Calculations on the reaction SiCl3CH3(g) → SiCl2CH3* + Cl* (dissociative adsorption; SiCl2CH3 goes to the C atom and Cl to the Si atom) at an atom of a step's edge and a top atom bonded to it (bare C and bare Si) on H-covered 4H-SiC(0001) with bilayer steps, apart from the reacting sites (2.62 nm² surface cell) with r2SCAN+rVV10 yield a Si-C distance at the transition state (a bond that the reaction forms) of 2.81 Å, a Cl-Si distance at the transition state (a bond that the reaction forms) of 2.21 Å, a Si-Cl distance at the transition state (a bond that the reaction breaks) of 2.30 Å and a lower bound on the transition state's imaginary frequency of 97 cm-1.
Calculations on the reaction C5H13O2Si* → C3H7* + C2H6O2Si* at a full inhibitor layer of trimethoxy(propyl)silane (bound by Si(nPr)(OMe)3 → SiC5H13O2* + CH3O*; 1.7 per nm²) on bare TiN(100) slab (1.78 nm² supercell) with r2SCAN+rVV10 (remark: an unconfirmed saddle; the saddle may be that of another motion) yield a Si-C distance at the transition state (a bond that the reaction breaks) of 2.81 Å and a lower bound on the transition state's imaginary frequency of 55 cm-1.
Calculations on the etch step (*O)SiF3 + CF2(g) → SiF3-CF2-*O (CF2 inserting into the Si-O back bond; once the site has reacted with 2 HF) on F/α-cristobalite SiO$_{2}$(101) at a coverage of 4.9 nm⁻² (1.63 nm² surface cell) with r2SCAN+rVV10 yield a Si-C distance at the transition state (a bond that the reaction forms) of 1.89 Å, a O-C distance at the transition state (a bond that the reaction forms) of 1.95 Å and a Si-O distance at the transition state (a bond that the reaction breaks) of 1.87 Å.